First-principles data

- ZrTi3O8 (Immm), +2% biaxial strain in the (001) plane, other dimensions held: r²SCAN harmonic mean of the directional hole effective masses 2.180 m₀, E_strained − E_unstrained 16.44 meV/atom, avg. in-plane stress (+ = tension) 11.83 GPa
- Na2TaNbO6 (P4/mmm): GGA-PBE (remark: doubtful) harmonic mean of the directional hole effective masses 1.660 m₀